cubic LaRu2(111)/cubic Cu3Au(111) stack / r2SCAN+rVV10 / W_sep: 2.62 J/m^2 / shortest distance across the interface: 2.68 angstrom / contact potential difference: -2.23 eV
rhombohedral PtTe(0001)/trigonal Te(10-10) stack / r2SCAN+rVV10 (remark: this method failed a lab check: work of separation) / W_sep: 0.31 J/m^2
tetragonal Nb5Se4(100)/orthorhombic Ca3GeO(121) stack / r2SCAN+rVV10 (remark: this method failed a lab check: work of separation) / W_sep: 0.54 J/m^2
tetragonal Zr2Ni(101)/tetragonal Hf2Ge(101) stack / r2SCAN+rVV10 / W_sep: 4.35 J/m^2 / shortest distance across the interface: 2.56 angstrom / contact potential difference: 0.02 eV
tetragonal TaTe4(100)/cubic RbCl(100) stack / r2SCAN+rVV10 (remark: this method failed a lab check: work of separation) / W_sep: 0.20 J/m^2
Fm-3m HfN(100) on Pnnm CaCl2(100) / r2SCAN+rVV10 (remark: this method failed a lab check: work of separation) / W_sep: 0.53 J/m^2
tetragonal Ti5Te4(110)/monoclinic InTaO4(010) stack / r2SCAN+rVV10 (remark: this method failed a lab check: work of separation) / W_sep: 1.12 J/m^2
cubic Fe(100)/MoSi2-type OsAl2(001) stack / r2SCAN+rVV10 (remark: this method failed a lab check: work of separation) / W_sep: 3.22 J/m^2
tetragonal Pd4S(100)/tetragonal AlGaAs2(112) [zincblende (110)] stack / r2SCAN+rVV10 (remark: this method failed a lab check: work of separation) / W_sep: 2.43 J/m^2
interface between Ir(001) and BaWO4(101) (scheelite structure) / r2SCAN+rVV10 (remark: this method failed a lab check: a work of adhesion's change between two substrates) / W_sep: 0.78 J/m^2 / work of adhesion (limited to the metal's work of cohesion): 0.78 J/m^2 / wetting angle θ: 141 degrees
hexagonal Si3N4(0001)/fluorite-type HgF2(111) stack / r2SCAN+rVV10 / W_sep: 3.08 J/m^2 / shortest distance across the interface: 1.60 angstrom / interfacial dipole shift: -0.34 eV
cubic CrN(100)/δ-UO3(100) stack / r2SCAN+rVV10 / W_sep: 2.16 J/m^2 / shortest distance across the interface: 1.93 angstrom / interfacial dipole shift: -1.61 eV
interface between Ir(111) and LiF(001) (rock salt structure) / r2SCAN+rVV10 (remark: this method failed a lab check: a work of adhesion's change between two substrates) / W_sep: 0.43 J/m^2 / work of adhesion (limited to the metal's work of cohesion): 0.43 J/m^2 / wetting angle θ: 149 degrees
cubic CdS(110)/tetragonal AgLaOS(102) stack / r2SCAN+rVV10 / W_sep: 0.81 J/m^2 / shortest distance across the interface: 2.25 angstrom / interfacial dipole shift: 0.97 eV
interface between Pd(001) and Si2N2O(010) (sinoite structure) / r2SCAN+rVV10 (remark: this method failed its lab check) / W_sep: 2.16 J/m^2 / work of adhesion (limited to the metal's work of cohesion): 2.16 J/m^2 / wetting angle θ: 88 degrees
P-6m2 MoP(10-11) on R-3m RbPrSe2(10-14) / r2SCAN+rVV10 (remark: this method failed a lab check: work of separation) / W_sep: 1.43 J/m^2